First-principles data

With r²SCAN+rVV10, we obtain for trisilylamine adsorbed on hydroxylated β-Ga2O3(010), with 5.8 terminal OH and 5.8 bridging OH per nm² (coverage 0.73 per nm², intact) a Bader charge on the adsorbate (net, positive for electron loss) of 0.06 e and a VL shift upon adsorption of -0.08 eV.
With rev-vdW-DF2, we obtain for CHCHCCCHCHC adsorbed on the Ir(100) surface a Bader charge on the adsorbate (net) of -0.87 e, a change in work function due to adsorption of one adsorbate per 1.19 nm² of -0.94 eV and an ω_max of the adsorbate (harmonic) of 3089 cm⁻¹.
Calculations on SiH2CH3 adsorbed on Ni-terminated δ-Ni2Si(100) (axes b < a < c) precovered with 22.9 Ni per nm² (slab area 1.05 × 10⁻¹⁴ cm² per cell) with rev-vdW-DF2 yield a Bader charge on the adsorbate (net) of 0.22 e, an adsorption-induced work function change of -0.20 eV and an ω_max of the adsorbate (harmonic) of 3021 cm⁻¹.
With rev-vdW-DF2, we obtain for MoBr on Br-precovered Mo(110) (6.2 Br/nm²) (slab area 1.12 × 10⁻¹⁴ cm² per cell) (remark: an adsorbed state may be short-lived) a Bader charge on the adsorbate (net) of -0.14 e, an adsorption-induced work function change of 0.49 eV and an ω_max of the adsorbate (harmonic) of 281 cm⁻¹.
Calculations on SiMe3Cl adsorbed on hydroxylated α-Al2O3(1-102), with 4.1 terminal OH and 4.1 bridging OH per nm² (adsorbed as the whole molecule, 0.82 per square nanometre) with r²SCAN+rVV10 (remark: at best metastable, as a reacted form is lower in r2SCAN+rVV10) yield a Bader charge on the adsorbate (net, positive for electron loss) of 0.02 e and a VL shift upon adsorption of -0.56 eV.
Calculations on PF* on tetragonal MoSi2(110) (Mo/Si termination) with rev-vdW-DF2 yield a Bader charge on the adsorbate (net) of -1.09 e, a change in work function due to adsorption of one adsorbate per 1.25 nm² of 0.30 eV and an ω_max of the adsorbate (harmonic) of 728 cm⁻¹.
Calculations on acetic acid adsorbed on zinc-blende ZnS(110), with one H2S for each top Zn, a third of them split into SH and H (adsorbed as the whole molecule, 0.82 per square nanometre) with r²SCAN+rVV10 yield a Bader charge on the adsorbate (net, positive for electron loss) of -0.02 e and a VL shift upon adsorption of -0.44 eV.
Calculations on MoCl5/Al(111), clean surface (adsorbed as the whole molecule, 0.91 per square nanometre) with r²SCAN+rVV10 (remark: some Bader basins are ill defined) yield a Bader charge on the adsorbate (net, positive for electron loss) of -2.18 e.